First-principles data

tetragonal Sr2Pd4SnBi3 (P-4m2, #115) by r2SCAN+rVV10 => bulk resistivity times mean free path along the axis where the product is largest 31.7 ×10⁻¹⁶ Ω m²
tetragonal V7Ge (I4/mmm, #139) by r²SCAN => bulk resistivity times mean free path along the axis where the product is largest 21.9 ×10⁻¹⁶ Ω m²
In2SnBi (P4mm) by r2SCAN+rVV10 => bulk resistivity times mean free path along the axis where the product is largest 13.4 ×10⁻¹⁶ Ω m²
tetragonal SrNi2Sb2 (I4/mmm, #139) by r²SCAN => bulk resistivity times mean free path along the axis where the product is largest 15.5 ×10⁻¹⁶ Ω m²
hexagonal Ca3Bi2Sb (P63/mcm, #193) by r2SCAN+rVV10 => bulk resistivity times mean free path along the axis where the product is largest 95.3 ×10⁻¹⁶ Ω m²
tetragonal HfTiRuRh (P4mm, #99) by r²SCAN => bulk resistivity times mean free path along the axis where the product is largest 13.9 ×10⁻¹⁶ Ω m²
Sr8Sb5Te (I-4) by r2SCAN+rVV10 => bulk resistivity times mean free path along the axis where the product is largest 59.8 ×10⁻¹⁶ Ω m²
Y2Cu4Ga3Ge (P-4m2) by r²SCAN => bulk resistivity times mean free path along the axis where the product is largest 16.7 ×10⁻¹⁶ Ω m²